DFT results

Q: What does PW91 give for Y2MnSe4 (P3m1) (at 1.5 GPa)?
A: The net moment is 0.71 μB/atom.

Task: estimate the MACE-MPA-0 (machine-learned potential) result for Cr₃ReSi₄ (R3).
Answer: bulk modulus 214 GPa

Task: estimate the DFT-PBEsol result for GeSiN2O (Cm) (-1% biaxial strain in the (001) plane) (remark: doubtful).
Answer: hole mass (harmonic mean over directions) 3.056 m_e

Q: What does PBE+D3(BJ) give for ordered SnS₀.₅Se₁.₅ (C2/m) (remark: doubtful)?
A: The hole mass (harmonic mean over directions) is 0.781 m_e.